Computed values

compound; space group; system; functional; remark; static dielectric constant κ
Lu2BiAsO8; C2, monoclinic; biaxial ε_∥ = -1.2%, (001) plane; r2SCAN; -; 16.8
Li2HfBr6; R-3; -; r2SCAN; -; 8.1
Ag2CdSiSe2Te2; C2, monoclinic; -; r2SCAN; doubtful; 11.2
SrZrF6; Fm-3m; -; PBEsol; -; 5.4
ordered Al0.75In0.25P0.5As0.25Sb0.25; P1, triclinic; -; PBEsol; doubtful; 12.8
ordered Ga2Te1.5Se1.5; P1, triclinic; -; r2SCAN; -; 11.5
ZnIn2GeO6; R3, rhombohedral; -; r2SCAN; -; 14.7
Cs2Rb2OBr2; I4/mmm, tetragonal; -; PBEsol; doubtful; 9.5